DFT results

Compound, Space group, Case, Method, Remark, Result
Ni2Pd4AgAu3, P4mm, -, r2SCAN+rVV10, -, calculated density 13.91 g/cm^3; formation energy ΔE_cp relative to the most competing phases 33 meV per atom; energy of cohesion 4.27 eV atom⁻¹; density of states at the Fermi level 0.49 per eV per atom
CMoV, Pna2₁, -, PBEsol, -, magnetization M 0.00 Bohr magnetons per atom
InS₂Sb₂Se₄Zn, P2₁/m, -, r2SCAN+rVV10, -, volume per atom 25.6 Å^3/atom
Sc2AsS, P4/nmm, (110) surface, r2SCAN, -, γ_surf 0.63 J m⁻²
ScSbO4, P2/c, element: O, r2SCAN-L, -, derivative of the average ¹⁷O chemical shielding with respect to volume strain -5.54 ppm per %; maximum ¹⁷O magnetic shielding span (σ_33 − σ_11) 162 ppm
(11-20)-oriented Mg₃₂S₆Se₂₅Te surface, P-6m2, -, r2SCAN, -, γ_surf 0.86 J m⁻²
TaAg3Po4, P-43m, -, r2SCAN+rVV10, -, volume per atom 33.7 Å^3/atom
(100)-oriented AcP surface, Fm-3m, -, r2SCAN+rVV10, -, ionisation energy 3.73 eV
Ge₃K₂PS₁₁Sc₁₂, C2, "element: P, hole: whole", "r2SCAN, with a whole hole", -, first inflection point of the P K-edge with a full core hole 2142.3 eV; position of the lowest-energy peak in the phosphorus K-edge X-ray absorption spectrum calculated with a full 1s core hole 2144.5 eV; absorption cross-section at the first P K-edge peak with a full core hole 0.151 Mb; photon energy of the most intense P 1s NEXAFS resonance with a full core hole 2149.9 eV
NiSc6S5, C2/m, (10-1) surface, r2SCAN, "on (10−1), next to Ni and Sc", dissociative chemisorption energy of NH₃ with fragments on neighbouring sites at the r²SCAN level -2.09 eV
ZrAsP, Pnma, -, r2SCAN, -, bulk modulus B_0 124 GPa
Ba₈Ca₈EuMo₈O₄₈Sr₇, P1, -, r2SCAN, -, volume per atom 14.3 Å^3/atom
FeGd₂N₃, Immm, -, HSE06, -, calculated E_g (direct) 1.38 eV
C₂TiV₂Zn, P-6m2, -, r2SCAN, -, calculated density 5.79 g/cm^3; formation energy ΔE_cp relative to the most competing phases 37 meV per atom; energy of cohesion 5.71 eV atom⁻¹; density of states at the Fermi level 0.27 per eV per atom
Co4(H2PO3)(H3PO2)(H2PO2)2Cl5·3H2O, P1, -, r2SCAN+U+rVV10, -, max. atomic moment 2.62 Bohr magnetons; μ_0M 0.00 T; ferromagnetic stabilization energy relative to the lowest competing magnetic order -4 meV per magnetic atom
GeN₂Ti₃, P6₃/mmc, -, r2SCAN, -, calculated density 5.83 g/cm^3; formation energy ΔE_cp relative to the most competing phases 22 meV per atom; energy of cohesion 6.09 eV atom⁻¹; density of states at the Fermi level 0.42 per eV per atom
Ge₂Sb₄Te₃, P-3m1, -, r2SCAN+D4, -, calculated band-gap energy 0.00 eV
KCaSc4Au6Ge6, P3, -, "a learned potential, on a structure that the potential relaxed and DFT didn't", -, "volume after relaxation with a machine-learning interatomic potential instead of DFT 19.40 Å^3/atom; energy of formation ΔE_f from a machine-learned interatomic potential at the geometry optimized with that potential rather than DFT -0.573 eV atom⁻¹; energy relative to competing phases from a machine-learning potential, on a geometry optimized with the potential but not with DFT 90 meV per atom"
(001)-oriented CuP₁₅ surface, P-1, -, r2SCAN, -, γ_surf 0.04 J m⁻²
AlB₂O₆Sc, R-3, -, HSE06, -, volume per atom 8.9 Å^3/atom
O₅Pm₂SeY₂, P-3m1, -, r2SCAN, -, calculated density 6.46 g/cm^3; formation energy ΔE_cp relative to the most competing phases 71 meV per atom
Nb4O5, P42/nmc, (110) surface, r2SCAN+rVV10, -, γ_surf 2.07 J m⁻²
(100)-oriented Fe₄GeSiTi₂ surface, P4/mmm, no spin, PBEsol, may be polar, γ_surf 2.80 J m⁻²
CuNi₄Sc, F-43m, -, r2SCAN, -, volume per atom 12.2 Å^3/atom
Ba₆F₁₇Li₄Mg₂N, Cmmm, -, r2SCAN, -, magnetization M 0.00 Bohr magnetons per atom
Cu7MgMo3O16(SO4), Pm, -, HSE06, -, formation energy -1.39 eV atom⁻¹
AuCu₂TaTe₄, P-42m, -, r2SCAN+rVV10, -, calculated density 7.81 g/cm^3; formation energy ΔE_cp relative to the most competing phases -5 meV per atom; energy of cohesion 4.07 eV atom⁻¹
(001)-oriented BiO₂Y₂ surface, I4/mmm, -, r2SCAN, -, electron work function 5.34 eV
B₆Nb₂Ti, R-3m, -, r2SCAN, -, volume per atom 9.4 Å^3/atom
wulfenite (MoO₄Pb), -, -, r2SCAN+rVV10, no self-trapped carrier was found, self-trapping energy E_ST of a hole 0.00 eV
Ba₆HfO₈, Fm-3m, -, r2SCAN, -, formation energy -3.00 eV atom⁻¹
SbSc₂SrW₄, Cmcm, -, r2SCAN, -, calculated density 9.82 g/cm^3; formation energy ΔE_cp relative to the most competing phases 78 meV per atom; energy of cohesion 5.83 eV atom⁻¹; density of states at the Fermi level 0.60 per eV per atom